Calculated properties

Crystal	Space group	System	Functional	Aluminum-27 nuclear quadrupole coupling eQV_zz/h [MHz]	Voronoi atomic spin population ρ [electrons]
AlN	-	Si_Al–O_N pair, charge -1, spin 1/2, about Cs symmetry, nucleus: Al with 4 N at 1.87 to 1.91 Å, 5.13 Å from the atom with the most spin, mean of 2 alike	PBEsol on HSE06 geometries	3.11	0.007
alpha-Al2O3	R-3c	Ni on Al's site, charge -1, spin 1, about C3 symmetry, nucleus: Al with 6 O at 1.83 to 2.01 Å, 2.76 Å from the atom with the most spin, mean of 3 alike	PBEsol on HSE06 geometries	1.57	-0.001